Compound & Space group & System & Functional & Remark & Result \\
\hline
Ga$_{3}$Sc$_{4}$Si$_{5}$ & No. 8 & - & r2SCAN meta-GGA & - & V/N 17 Å^3/atom \\
ordered CuS$_{0.5}$Te$_{0.5}$ & No. 115 & +2.4% (100) biaxial strain & MACE-MPA-0 (machine-learned potential) & - & total energy per atom referenced to zero strain 4.704 meV/atom; average of the two in-plane principal stresses (tension taken as positive) 1.387 GPa \\
scandium tantalate (ScTaO$_{4}$) & No. 12 & - & HSE06 hybrid DFT & - & Ta-site bond length averaged over the 6 nearest neighbours 2.006 Å \\
TiLa$_{2}$SrO$_{6}$ & No. 12 & - & HSE06 hybrid DFT & - & calculated VBM–CBM gap 4.7 eV \\
In5Al2P4As3 & R3m & - & r2SCAN meta-GGA & - & heat of formation -0.4 eV atom⁻¹ \\
Sc$_{2}$S & No. 129 & - & AM05 & - & heat of formation -1.4 eV atom⁻¹ \\
CaTeF6 & C2/m & - & r2SCAN meta-GGA & - & V/N 20 Å^3/atom \\
Nb$_{5}$TaS$_{6}$ & No. 162 & - & MACE-MPA-0 (machine-learned potential) & without LO-TO splitting & top zone-centre optical mode 385 cm^-1 \\
MgSrBa$_{2}$S$_{4}$ & No. 10 & - & HSE06 hybrid DFT & - & calculated E$_{g}$ (direct) 3.120 eV; reciprocal of the direction-averaged inverse hole effective mass 0.573 m_e \\
CoMn$_{3}$ & No. 221 & - & PET-OMAD-S (machine-learned potential) & without LO-TO splitting & top zone-centre optical mode 233 cm^-1 \\
AuBa$_{2}$P & No. 225 & +0.75% (111) biaxial strain & r2SCAN meta-GGA & - & minimum optical phonon frequency ω$_{min}$ at the Γ point (imaginary modes negative) 60.98 cm^-1; one-third of the trace of the high-frequency dielectric tensor 14.59; polarization-averaged long-wavelength refractive index 3.820 \\
B$_{7}$P$_{2}$Bi$_{3}$Sb$_{2}$ & No. 160 & under 7.5 GPa pressure & SevenNet-l3i5 (machine-learned potential) & without LO-TO splitting & top zone-centre optical mode 787 cm^-1 \\
Sn3Ge3S2Se2Te2 & Cm & - & rev-vdW-DF2 & - & V/N 26 Å^3/atom \\
Al$_{3}$NbTi$_{2}$ & No. 65 & - & MS2 & - & density of electronic states g(E) within roughly 0.2 eV on either side of the Fermi level 0.640 states/eV per atom \\
VAl2 & Cmmm & - & DFT-LDA & - & V/N 14 Å^3/atom \\
AlY$_{2}$ScN$_{4}$ & No. 82 & - & TASK & - & calculated VBM–CBM gap 3.4 eV \\